{"formula": "Ti2PtAu", "sg": "P4/mmm, No. 123", "xc": "r2SCAN", "density of states within about 0.2 eV of the Fermi level [states/eV per atom]": 1.082, "mean Fermi velocity [10⁵ m/s]": 3.887, "Drude plasma energy (mean over directions) [eV]": 5.807, "Drude plasma energy (in the basal plane) [eV]": 5.730, "Drude plasma energy (along c) [eV]": 5.958, "resistivity times mean free path, ρλ (mean over directions) [10⁻¹⁶ Ω m²]": 6.673}
{"formula": "InTeS", "sg": "Cmcm, No. 63", "case": "at 1.5 gigapascals", "xc": "r2SCAN", "density of states within about 0.2 eV of the Fermi level [states/eV per atom]": 0.199}
{"formula": "TaAuZn4", "sg": "P6/mmm, No. 191", "xc": "HSE06", "density of states within about 0.2 eV of the Fermi level [states/eV per atom]": 0.278}
{"formula": "ScPtAu", "sg": "I4mm", "xc": "r2SCAN", "density of states within about 0.2 eV of the Fermi level [states/eV per atom]": 0.462, "mean Fermi velocity [10⁵ m/s]": 5.056, "Drude plasma energy (mean over directions) [eV]": 4.604, "Drude plasma energy (in the basal plane) [eV]": 4.265, "Drude plasma energy (along c) [eV]": 5.217, "resistivity times mean free path, ρλ (mean over directions) [10⁻¹⁶ Ω m²]": 13.62}
{"formula": "Hf4CN3", "sg": "Pm-3m, No. 221", "xc": "PBEsol", "density of states within about 0.2 eV of the Fermi level [states/eV per atom]": 0.269}
{"formula": "SnGe2C", "sg": "R3m", "case": "+2% biaxial strain in the (0001) plane", "xc": "r2SCAN", "density of states within about 0.2 eV of the Fermi level [states/eV per atom]": 0.048, "energy relative to the unstrained cell [meV/atom]": 10.37, "mean in-plane stress, positive in tension [GPa]": 4.103}
{"formula": "Ru2O2IBr3", "sg": "P1", "case": "on the lattice of Nb2O2IBr3", "xc": "optB88-vdW", "density of states within about 0.2 eV of the Fermi level [states/eV per atom]": 0.526}
{"formula": "TaW3Mo4", "sg": "Pmmm, No. 47", "case": "constrained to the TaNb3Mo4 lattice", "xc": "rSCAN", "density of states within about 0.2 eV of the Fermi level [states/eV per atom]": 0.500}
{"formula": "InTiZnGa", "sg": "Pmmm", "xc": "mBEEF", "density of states within about 0.2 eV of the Fermi level [states/eV per atom]": 0.298, "mean Fermi velocity [10⁵ m/s]": 6.601}
{"formula": "Sc3AlO", "sg": "Pmmm, No. 47", "case": "constrained to the Sc3InO lattice", "xc": "HISS", "density of states within about 0.2 eV of the Fermi level [states/eV per atom]": 0.406}
{"formula": "RhPtNiAl3", "sg": "P3m1", "case": "-4.5% biaxial strain in the (0001) plane", "xc": "LDA", "density of states within about 0.2 eV of the Fermi level [states/eV per atom]": 0.497}
{"formula": "TiWCN", "sg": "Amm2, No. 38", "xc": "r2SCAN", "density of states within about 0.2 eV of the Fermi level [states/eV per atom]": 0.269, "spin polarisation near the Fermi level [%]": -31.43, "largest spin moment on one atom [μB]": 0.461}
{"formula": "AlHfPd2", "sg": "P4/mmm, No. 123", "case": "constrained to the MgHfPd2 lattice", "xc": "HSEsol", "density of states within about 0.2 eV of the Fermi level [states/eV per atom]": 0.517, "mean Fermi velocity [10⁵ m/s]": 6.229}
{"formula": "V6CuNi", "sg": "Pm-3, No. 200", "xc": "HSE12", "density of states within about 0.2 eV of the Fermi level [states/eV per atom]": 0.780}
{"formula": "CoPdB2", "sg": "Amm2, No. 38", "xc": "revTPSS", "density of states within about 0.2 eV of the Fermi level [states/eV per atom]": 0.510, "mean Fermi velocity [10⁵ m/s]": 3.485}
{"formula": "LaAgSi", "sg": "I-4m2", "xc": "PBEsol", "density of states within about 0.2 eV of the Fermi level [states/eV per atom]": 0.748, "Drude plasma energy (mean over directions) [eV]": 2.797, "Drude plasma energy (in the basal plane) [eV]": 3.156, "Drude plasma energy (along c) [eV]": 1.885, "resistivity times mean free path, ρλ (mean over directions) [10⁻¹⁶ Ω m²]": 20.30, "resistivity times mean free path, ρλ (in the basal plane) [10⁻¹⁶ Ω m²]": 15.77}